Simulation summary

## low-density a-InGaZnO4 model with ρ = 5.53 g·cm⁻³, O atom (neighbours Ga at 1.87 Å (which has 5 O), Ga at 1.90 Å (5 O), Zn at 1.93 Å (4 O)), defect-free, quenched sample 7, 1 eV broadening, energy scale calibrated to ZnO's measured peak
LAK with a full core hole on r²SCAN geometries results
remark: such values missed their lab check; a learned potential made the glass
onset energy of the oxygen K-edge NEXAFS spectrum at the 0.25 Mb level: 532.32 eV
O K-edge XAS centroid (528–548 eV): 538.71 eV
oxygen K-edge absorption peak energy (1st of 2 peaks): 535.0 eV
energy position of oxygen K-edge XANES peak 2 of 2: 538.7 eV

## amorphous ternary oxide containing indium and zinc in a mole ratio of 1 to 2, O atom (neighbours Zn at 1.99 Å (which has 4 O), Zn at 2.01 Å (4 O), Zn at 2.05 Å (4 O), In at 2.17 Å (5 O); 2.59 Å from the defect) at an O vacancy (charge +2; the missing O was bonded to 1 In and 3 Zn; nearest metals Zn at 1.9 Å, Zn at 2.3 Å, In at 2.3 Å, Zn at 2.6 Å and Zn at 2.9 Å), 1 eV broadening, energy scale calibrated to ZnO's measured peak
LAK with a full core hole on r²SCAN geometries results
remark: such values missed their lab check; a learned potential made the glass
onset energy of the oxygen K-edge NEXAFS spectrum at the 0.25 Mb level: 532.00 eV
O K-edge XAS centroid (528–548 eV): 538.10 eV
oxygen K-edge absorption peak energy (1st of 2 peaks): 534.9 eV
energy position of oxygen K-edge XANES peak 2 of 2: 545.5 eV

## amorphous ternary oxide containing indium and gallium in a mole ratio of 1 to 5, O atom (neighbours Ga at 1.88 Å (which has 5 O), Ga at 1.91 Å (5 O), Ga at 1.95 Å (5 O)), defect-free, quenched sample 2, 1 eV broadening, energy scale calibrated to ZnO's measured peak
r²SCAN with half a core hole results
remark: such values missed their lab check; a learned potential made the glass
onset energy of the oxygen K-edge NEXAFS spectrum at the 0.25 Mb level: 532.62 eV
O K-edge XAS centroid (528–548 eV): 539.42 eV
oxygen K-edge absorption peak energy (1st of 4 peaks): 534.3 eV
energy position of oxygen K-edge XANES peak 2 of 4: 536.6 eV
O K-edge XANES peak position (peak 3 of 4): 540.7 eV
E_peak (O K-edge XAS, peak 4 of 4): 544.5 eV

## amorphous Ga-Zn oxide (Ga:Zn = 1:5), O atom (neighbours Ga at 1.90 Å (which has 4 O), Ga at 2.02 Å (5 O), Zn at 2.06 Å (4 O), Zn at 2.12 Å (4 O); 3.36 Å from the defect) at an O vacancy (charge +2; the missing O was bonded to 1 Ga and 2 Zn; nearest metals Zn at 1.8 Å, Zn at 1.8 Å, Ga at 2.9 Å, Zn at 3.1 Å and Zn at 3.5 Å), 1 eV broadening, energy scale calibrated to ZnO's measured peak
r²SCAN with a full core hole results
remark: such values missed their lab check; a learned potential made the glass
onset energy of the oxygen K-edge NEXAFS spectrum at the 0.25 Mb level: 532.16 eV
O K-edge XAS centroid (528–548 eV): 538.57 eV
oxygen K-edge absorption peak energy (1st of 3 peaks): 533.8 eV
energy position of oxygen K-edge XANES peak 2 of 3: 536.9 eV
O K-edge XANES peak position (peak 3 of 3): 539.3 eV